Relaxed structures from a DFT study of interstitial Ti at the Lomer edge dislocation in Ge (Fd-3m)

They can include metastable forms and reference structures, such as a clean host or a free molecule. Learned potentials proposed many of the starting structures, and made any amorphous part.

The defect in the dipole's cell (Ge560Ti, charge -2, net moment 0.1 μB), relaxed in r2SCAN:
561
Lattice="19.962 -20.1924 -2.0262 19.9653 20.1924 1.9898 0 0 16.0607" pbc="T T T"
Ge 20.089 -18.015 -0.014
Ge 22.185 -16.579 -0.019
Ge 18.254 -16.474 0.017
Ge 20.499 -12.26 -0.015
Ge 24.502 -12.27 -0.023
Ge 16.584 -12.219 -0.013
Ge 12.654 -12.102 -0.013
Ge 14.656 -10.775 -0.013
Ge 18.555 -10.798 -0.015
Ge 22.502 -10.816 -0.02
Ge 26.562 -10.846 -0.025
Ge 8.649 -6.78 -0.008
Ge 12.637 -6.778 -0.012
Ge 16.506 -6.616 -0.013
Ge 20.368 -6.504 -0.018
Ge 24.375 -6.472 -0.023
Ge 28.452 -6.346 -0.028
Ge 32.615 -6.246 -0.031
Ge 10.642 -5.477 -0.01
Ge 6.788 -5.268 -0.008
Ge 14.498 -5.268 -0.012
Ge 18.336 -5.061 -0.016
Ge 22.293 -5.038 -0.019
Ge 26.311 -4.958 -0.023
Ge 34.844 -4.924 -0.033
Ge 30.443 -4.84 -0.027
Ti 31.14 -1.914 -0.036
Ge 9.41 -1.31 -0.01
Ge 11.898 -1.309 -0.011
Ge 5.67 -0.814 -0.005
Ge 15.64 -0.817 -0.015
Ge 1.667 -0.728 -0.002
Ge 19.648 -0.742 -0.018
Ge 23.66 -0.691 -0.02
Ge 27.724 -0.59 -0.023
Ge 37.589 -0.647 -0.037
Ge 33.916 -0.371 -0.032
Ge 33.225 -1.849 1.775
Ge 35.077 -3.438 1.947
Ge 19.715 -19.431 1.989
Ge 18.4 -15.087 2.019
Ge 22.351 -15.147 1.991
Ge 20.424 -13.667 2.005
Ge 24.436 -13.733 1.987
Ge 16.516 -13.592 1.994
Ge 10.642 -9.44 1.998
Ge 14.653 -9.435 1.996
Ge 18.549 -9.405 1.995
Ge 22.49 -9.372 1.992
Ge 26.547 -9.356 1.99
Ge 30.595 -9.311 1.976
Ge 8.631 -8.112 2
Ge 12.651 -8.11 1.997
Ge 16.576 -7.987 1.995
Ge 20.476 -7.927 1.992
Ge 24.481 -7.924 1.99
Ge 28.542 -7.836 1.985
Ge 10.648 -4.174 1.998
Ge 6.884 -3.907 2
Ge 14.415 -3.905 1.996
Ge 18.143 -3.644 1.991
Ge 22.077 -3.608 1.988
Ge 26.095 -3.51 1.984
Ge 30.32 -3.27 1.985
Ge 8.88 -2.597 1.998
Ge 12.418 -2.599 1.998
Ge 5.218 -2.215 2.001
Ge 16.084 -2.214 1.993
Ge 20.004 -2.149 1.99
Ge 23.962 -2.11 1.989
Ge 37.24 -2.088 1.962
Ge 28.035 -2.025 1.982
Ge 8.296 1.981 2.002
Ge 13.013 1.981 1.995
Ge 4.139 2.125 2.008
Ge 17.166 2.123 1.99
Ge 21.175 2.162 1.988
Ge 25.124 2.218 1.989
Ge 36.187 2.322 2.037
Ge 28.858 2.545 1.97
Ge 32.395 2.553 1.964
Ge 10.654 3.256 1.999
Ge 6.327 3.507 2.004
Ge 14.978 3.514 1.994
Ge 19.079 3.616 1.99
Ge 23.058 3.645 1.989
Ge 26.845 3.862 1.97
Ge 34.395 3.886 1.975
Ge 30.622 4.133 1.963
Ge 8.621 7.84 2
Ge 12.664 7.849 1.996
Ge 16.74 7.938 1.992
Ge 20.755 7.925 1.987
Ge 24.667 7.966 1.982
Ge 28.597 8.086 1.981
Ge 10.638 9.357 1.998
Ge 14.676 9.369 1.994
Ge 18.748 9.381 1.99
Ge 22.695 9.392 1.984
Ge 26.593 9.413 1.983
Ge 30.606 9.416 1.979
Ge 24.743 13.577 1.984
Ge 16.831 13.749 1.992
Ge 20.87 13.701 1.989
Ge 22.913 15.135 1.986
Ge 18.938 15.168 1.99
Ge 33.456 -0.557 3.893
Ge 20.066 -18.027 3.999
Ge 22.167 -16.585 3.995
Ge 18.189 -16.538 4
Ge 20.502 -12.254 4.01
Ge 24.501 -12.271 3.998
Ge 16.578 -12.22 4.002
Ge 12.649 -12.106 4.004
Ge 14.651 -10.778 4.003
Ge 18.551 -10.8 4.002
Ge 22.505 -10.813 4.004
Ge 26.561 -10.847 3.997
Ge 8.648 -6.78 4.008
Ge 12.638 -6.777 4.004
Ge 16.51 -6.614 4.003
Ge 20.378 -6.5 3.999
Ge 24.399 -6.459 3.997
Ge 28.511 -6.313 3.987
Ge 32.645 -6.261 3.954
Ge 10.642 -5.477 4.005
Ge 6.786 -5.269 4.007
Ge 14.501 -5.268 4.003
Ge 18.344 -5.061 3.999
Ge 22.311 -5.036 3.996
Ge 26.352 -4.955 3.991
Ge 34.827 -4.909 3.95
Ge 30.54 -4.774 3.972
Ge 9.405 -1.31 4.006
Ge 11.896 -1.307 4.005
Ge 5.655 -0.818 4.012
Ge 15.646 -0.817 4.001
Ge 1.633 -0.737 4.013
Ge 19.659 -0.744 3.999
Ge 23.679 -0.693 4
Ge 37.533 -0.677 3.977
Ge 27.77 -0.57 3.983
Ge 7.881 0.562 4.01
Ge 13.423 0.566 4.003
Ge 3.784 0.703 4.013
Ge 17.515 0.708 3.998
Ge 21.537 0.758 3.998
Ge 25.562 0.819 3.997
Ge 35.662 0.844 3.976
Ge 29.367 1.256 3.98
Ge 31.873 1.271 3.976
Ge 10.649 4.793 4.007
Ge 6.451 4.969 4.012
Ge 14.844 4.975 4.002
Ge 18.899 5.048 3.998
Ge 22.88 5.06 3.995
Ge 26.752 5.234 3.98
Ge 34.466 5.252 3.982
Ge 30.612 5.44 3.975
Ge 8.601 6.326 4.009
Ge 12.693 6.332 4.004
Ge 16.814 6.473 4.001
Ge 20.846 6.5 3.997
Ge 24.738 6.588 3.986
Ge 28.614 6.745 3.983
Ge 32.6 6.757 3.984
Ge 18.751 10.832 3.999
Ge 22.698 10.787 3.993
Ge 26.594 10.754 3.992
Ge 14.672 10.877 3.998
Ge 24.672 12.205 3.992
Ge 16.754 12.287 3.998
Ge 20.77 12.272 3.995
Ge 12.658 12.4 3.985
Ge 19.167 16.608 3.991
Ge 23.118 16.554 3.994
Ge 21.257 18.05 3.99
Ge 33 -1.945 5.945
Ge 19.696 -19.438 6.003
Ge 22.343 -15.153 6.003
Ge 18.367 -15.126 6.005
Ge 20.402 -13.693 6.004
Ge 24.429 -13.738 6.001
Ge 16.512 -13.594 6.009
Ge 10.64 -9.44 6.013
Ge 14.653 -9.435 6.01
Ge 18.55 -9.404 6.008
Ge 22.5 -9.361 6.005
Ge 26.56 -9.342 6.001
Ge 30.601 -9.304 5.989
Ge 8.63 -8.113 6.015
Ge 12.65 -8.11 6.011
Ge 16.577 -7.986 6.009
Ge 20.479 -7.926 6.007
Ge 24.493 -7.915 6.004
Ge 28.562 -7.815 5.997
Ge 10.648 -4.173 6.013
Ge 6.875 -3.906 6.015
Ge 14.422 -3.903 6.011
Ge 18.167 -3.643 6.006
Ge 22.135 -3.605 6.003
Ge 26.238 -3.496 5.999
Ge 34.959 -3.48 5.982
Ge 30.593 -3.221 5.976
Ge 8.876 -2.598 6.013
Ge 12.42 -2.599 6.013
Ge 5.202 -2.217 6.018
Ge 16.099 -2.215 6.008
Ge 20.039 -2.15 6.006
Ge 24.044 -2.11 6.004
Ge 37.162 -2.098 5.981
Ge 28.208 -1.97 5.995
Ge 8.288 1.98 6.018
Ge 13.013 1.981 6.011
Ge 4.123 2.121 6.022
Ge 17.166 2.122 6.005
Ge 21.175 2.161 6.005
Ge 25.126 2.216 6.002
Ge 36.086 2.228 5.988
Ge 28.835 2.564 5.984
Ge 32.384 2.57 5.986
Ge 10.651 3.256 6.014
Ge 6.318 3.504 6.018
Ge 14.978 3.514 6.01
Ge 19.078 3.616 6.007
Ge 23.058 3.643 6.004
Ge 26.831 3.876 5.992
Ge 34.382 3.889 5.989
Ge 30.607 4.142 5.987
Ge 8.623 7.844 6.016
Ge 12.664 7.851 6.011
Ge 16.738 7.941 6.007
Ge 20.755 7.926 6.004
Ge 24.67 7.962 5.997
Ge 28.598 8.078 5.994
Ge 10.642 9.362 6.011
Ge 14.674 9.373 6.007
Ge 18.748 9.381 6.006
Ge 22.697 9.388 5.999
Ge 26.595 9.407 5.997
Ge 30.604 9.413 5.995
Ge 24.742 13.577 6
Ge 20.866 13.703 6.003
Ge 16.824 13.764 5.999
Ge 22.909 15.134 6
Ge 18.931 15.172 5.997
Ge 20.065 -18.028 8.009
Ge 22.165 -16.587 8.008
Ge 18.188 -16.539 8.009
Ge 20.501 -12.255 8.001
Ge 24.503 -12.27 8.005
Ge 16.578 -12.221 8.016
Ge 12.648 -12.107 8.018
Ge 14.651 -10.778 8.016
Ge 18.551 -10.801 8.013
Ge 22.504 -10.814 8.004
Ge 26.564 -10.845 8.004
Ge 8.648 -6.779 8.022
Ge 12.64 -6.776 8.018
Ge 16.515 -6.613 8.016
Ge 20.388 -6.498 8.012
Ge 24.417 -6.453 8.009
Ge 28.546 -6.295 8.003
Ge 32.652 -6.275 8
Ge 10.643 -5.477 8.02
Ge 6.785 -5.269 8.022
Ge 14.504 -5.267 8.018
Ge 18.352 -5.061 8.014
Ge 22.326 -5.036 8.011
Ge 26.384 -4.953 8.007
Ge 34.82 -4.933 7.997
Ge 30.597 -4.747 8.002
Ge 9.403 -1.31 8.021
Ge 11.895 -1.307 8.02
Ge 5.647 -0.819 8.026
Ge 15.65 -0.819 8.015
Ge 1.618 -0.74 8.027
Ge 19.668 -0.746 8.013
Ge 23.697 -0.696 8.011
Ge 37.506 -0.686 7.993
Ge 27.802 -0.562 8.007
Ge 33.402 -0.561 7.997
Ge 7.875 0.561 8.024
Ge 13.426 0.564 8.018
Ge 3.774 0.7 8.028
Ge 17.52 0.707 8.012
Ge 21.546 0.755 8.011
Ge 25.575 0.82 8.008
Ge 35.63 0.832 7.995
Ge 29.359 1.288 8.003
Ge 31.856 1.293 8.002
Ge 10.648 4.793 8.021
Ge 6.448 4.968 8.025
Ge 14.842 4.976 8.017
Ge 18.897 5.049 8.013
Ge 22.878 5.06 8.01
Ge 26.746 5.238 8.005
Ge 34.467 5.248 8
Ge 30.606 5.44 8.002
Ge 8.601 6.327 8.023
Ge 12.693 6.335 8.019
Ge 16.812 6.477 8.016
Ge 20.844 6.5 8.012
Ge 24.734 6.59 8.007
Ge 28.611 6.746 8.004
Ge 32.598 6.751 8
Ge 26.596 10.75 8.006
Ge 18.747 10.837 8.012
Ge 22.697 10.786 8.008
Ge 14.671 10.884 8.011
Ge 24.672 12.202 8.007
Ge 16.75 12.298 8.009
Ge 20.77 12.272 8.009
Ge 12.659 12.415 8.004
Ge 19.113 16.601 8.01
Ge 23.093 16.553 8.009
Ge 21.22 18.044 8.008
Ge 19.715 -19.431 10.018
Ge 18.398 -15.09 9.991
Ge 22.349 -15.149 10.012
Ge 20.422 -13.67 10.003
Ge 24.434 -13.737 10.01
Ge 16.515 -13.593 10.023
Ge 10.642 -9.44 10.027
Ge 14.655 -9.435 10.023
Ge 18.552 -9.405 10.02
Ge 22.495 -9.371 10.013
Ge 26.559 -9.345 10.007
Ge 30.601 -9.306 10.014
Ge 8.631 -8.112 10.029
Ge 12.651 -8.11 10.025
Ge 16.578 -7.987 10.022
Ge 20.48 -7.927 10.018
Ge 24.489 -7.921 10.012
Ge 28.559 -7.818 10.009
Ge 10.647 -4.173 10.028
Ge 6.875 -3.906 10.029
Ge 14.422 -3.903 10.025
Ge 18.167 -3.643 10.021
Ge 22.135 -3.605 10.018
Ge 26.238 -3.497 10.014
Ge 34.959 -3.48 10.014
Ge 30.592 -3.221 10.027
Ge 8.876 -2.598 10.028
Ge 12.42 -2.599 10.027
Ge 5.201 -2.217 10.033
Ge 16.098 -2.216 10.023
Ge 20.038 -2.15 10.02
Ge 24.044 -2.11 10.018
Ge 37.161 -2.099 10.004
Ge 28.207 -1.971 10.018
Ge 8.288 1.979 10.031
Ge 13.013 1.98 10.024
Ge 4.123 2.12 10.034
Ge 17.166 2.122 10.019
Ge 21.175 2.161 10.016
Ge 25.126 2.215 10.015
Ge 36.085 2.227 10.003
Ge 28.835 2.563 10.022
Ge 32.383 2.571 10.017
Ge 10.651 3.255 10.028
Ge 6.318 3.504 10.031
Ge 14.978 3.514 10.023
Ge 19.078 3.616 10.02
Ge 23.058 3.642 10.016
Ge 26.831 3.875 10.017
Ge 34.382 3.888 10.01
Ge 30.606 4.142 10.018
Ge 8.626 7.847 10.029
Ge 12.664 7.855 10.026
Ge 16.736 7.946 10.023
Ge 20.752 7.929 10.018
Ge 24.669 7.962 10.017
Ge 28.598 8.077 10.014
Ge 10.645 9.369 10.027
Ge 14.671 9.383 10.024
Ge 18.745 9.387 10.02
Ge 22.696 9.389 10.017
Ge 26.595 9.407 10.015
Ge 30.603 9.413 10.01
Ge 24.74 13.577 10.013
Ge 20.864 13.702 10.018
Ge 16.827 13.757 10.023
Ge 22.905 15.133 10.016
Ge 18.926 15.168 10.019
Ge 33 -1.945 10.05
Ge 20.089 -18.015 12.021
Ge 22.185 -16.58 12.021
Ge 18.253 -16.475 11.994
Ge 20.498 -12.262 12.023
Ge 24.501 -12.273 12.017
Ge 16.583 -12.219 12.029
Ge 12.654 -12.102 12.034
Ge 14.655 -10.776 12.031
Ge 18.554 -10.8 12.028
Ge 22.502 -10.818 12.021
Ge 26.561 -10.849 12.014
Ge 8.648 -6.779 12.036
Ge 12.639 -6.777 12.033
Ge 16.511 -6.615 12.03
Ge 20.378 -6.502 12.025
Ge 24.397 -6.462 12.018
Ge 28.509 -6.316 12.017
Ge 32.645 -6.262 12.046
Ge 10.643 -5.477 12.035
Ge 6.786 -5.269 12.037
Ge 14.502 -5.268 12.032
Ge 18.344 -5.062 12.029
Ge 22.31 -5.037 12.026
Ge 26.35 -4.957 12.023
Ge 34.826 -4.908 12.044
Ge 30.539 -4.779 12.027
Ge 9.405 -1.31 12.036
Ge 11.896 -1.308 12.035
Ge 5.655 -0.817 12.04
Ge 15.646 -0.818 12.029
Ge 1.633 -0.737 12.043
Ge 19.659 -0.745 12.026
Ge 23.679 -0.694 12.022
Ge 37.532 -0.677 12.009
Ge 27.771 -0.571 12.031
Ge 7.88 0.562 12.038
Ge 13.424 0.565 12.032
Ge 3.784 0.703 12.043
Ge 17.515 0.708 12.026
Ge 21.537 0.757 12.023
Ge 25.562 0.818 12.02
Ge 35.662 0.844 12.015
Ge 29.369 1.255 12.026
Ge 31.874 1.273 12.027
Ge 10.65 4.793 12.034
Ge 6.452 4.97 12.037
Ge 14.843 4.976 12.03
Ge 18.897 5.049 12.026
Ge 22.879 5.06 12.022
Ge 26.751 5.233 12.03
Ge 34.465 5.252 12.018
Ge 30.611 5.439 12.029
Ge 8.604 6.327 12.035
Ge 12.693 6.335 12.032
Ge 16.812 6.476 12.029
Ge 20.845 6.5 12.024
Ge 24.738 6.587 12.026
Ge 28.614 6.744 12.025
Ge 32.6 6.756 12.017
Ge 18.747 10.838 12.03
Ge 22.695 10.789 12.023
Ge 26.594 10.754 12.02
Ge 14.67 10.884 12.038
Ge 24.671 12.205 12.021
Ge 16.749 12.298 12.036
Ge 20.768 12.274 12.026
Ge 12.659 12.414 12.047
Ge 19.113 16.601 12.03
Ge 23.093 16.553 12.025
Ge 21.22 18.045 12.026
Ge 33.457 -0.556 12.1
Ge 19.756 -19.421 14.034
Ge 18.389 -15.103 14.036
Ge 22.352 -15.148 14.032
Ge 20.416 -13.679 14.034
Ge 24.437 -13.733 14.029
Ge 16.521 -13.588 14.039
Ge 10.642 -9.438 14.042
Ge 14.655 -9.435 14.039
Ge 18.55 -9.406 14.036
Ge 22.49 -9.373 14.029
Ge 26.547 -9.356 14.019
Ge 30.594 -9.312 14.027
Ge 8.631 -8.111 14.044
Ge 12.652 -8.11 14.041
Ge 16.577 -7.986 14.038
Ge 20.476 -7.927 14.034
Ge 24.481 -7.924 14.027
Ge 28.542 -7.836 14.021
Ge 10.648 -4.174 14.043
Ge 6.884 -3.906 14.045
Ge 14.416 -3.905 14.04
Ge 18.143 -3.645 14.036
Ge 22.077 -3.61 14.033
Ge 26.095 -3.51 14.03
Ge 35.074 -3.437 14.048
Ge 30.319 -3.278 14.015
Ge 8.88 -2.598 14.044
Ge 12.418 -2.6 14.042
Ge 5.218 -2.214 14.049
Ge 16.085 -2.214 14.038
Ge 20.004 -2.15 14.036
Ge 23.963 -2.111 14.032
Ge 37.239 -2.087 14.023
Ge 28.036 -2.025 14.033
Ge 8.296 1.981 14.045
Ge 13.014 1.981 14.039
Ge 4.139 2.125 14.048
Ge 17.165 2.123 14.034
Ge 21.174 2.162 14.031
Ge 25.123 2.217 14.026
Ge 36.186 2.321 13.956
Ge 28.859 2.544 14.035
Ge 32.396 2.553 14.04
Ge 10.654 3.256 14.041
Ge 6.327 3.507 14.044
Ge 14.979 3.514 14.038
Ge 19.078 3.616 14.034
Ge 23.058 3.645 14.029
Ge 26.845 3.861 14.039
Ge 34.395 3.886 14.025
Ge 30.623 4.132 14.042
Ge 8.623 7.842 14.043
Ge 12.664 7.851 14.041
Ge 16.738 7.941 14.037
Ge 20.755 7.925 14.032
Ge 24.667 7.966 14.03
Ge 28.596 8.086 14.027
Ge 10.641 9.361 14.045
Ge 14.673 9.373 14.042
Ge 18.748 9.381 14.035
Ge 22.695 9.391 14.03
Ge 26.592 9.412 14.028
Ge 30.606 9.415 14.025
Ge 24.741 13.578 14.028
Ge 20.865 13.704 14.035
Ge 16.823 13.765 14.047
Ge 22.908 15.135 14.033
Ge 18.931 15.173 14.043
Ge 33.225 -1.845 14.217
Ge 13.421 0.566 16.048
Ge 17.509 0.708 16.042
Ge 21.526 0.758 16.041
Ge 25.538 0.83 16.038
Ge 35.904 1.08 16.027
Ge 29.383 1.205 16.034
Ge 31.951 1.184 16.032
Ge 14.844 4.974 16.046
Ge 18.899 5.047 16.042
Ge 22.881 5.058 16.039
Ge 26.75 5.24 16.035
Ge 34.477 5.253 16.03
Ge 30.61 5.456 16.033
Ge 12.693 6.332 16.049
Ge 16.814 6.473 16.045
Ge 20.846 6.498 16.041
Ge 24.735 6.59 16.036
Ge 28.611 6.753 16.034
Ge 32.608 6.757 16.031
Ge 18.751 10.832 16.042
Ge 22.697 10.788 16.037
Ge 26.594 10.755 16.036
Ge 24.671 12.205 16.036
Ge 16.754 12.287 16.046
Ge 20.77 12.272 16.04
Ge 23.117 16.554 16.04
Ge 21.257 18.05 16.046
Ge 7.89 0.564 16.054
Ge 3.807 0.709 16.058
Ge 10.65 4.792 16.05
Ge 6.452 4.968 16.055
Ge 8.601 6.325 16.052
Ge 14.672 10.877 16.051
Ge 12.657 12.4 16.067
Ge 19.166 16.609 16.05
